Computed values

* FePt$_2$Ni (P4/mmm), uniaxial [001] strain of -0.75%: DFT-PBEsol volume per atom 13.2 A^3/atom
* Li$_5$PS (P4/mmm): DFT (r2SCAN) volume per atom 14.1 A^3/atom